crystal	symmetry	theory	excess of the least direct gap over the band gap with spin-orbit coupling in HSE06 [eV]
Hf1 N2 Zn1	P3m1	HSE06 with spin-orbit coupling	0.38
Ge₃C₆O₆N₂H₁₄	P2₁2₁2	HSE06 with spin-orbit coupling	0.01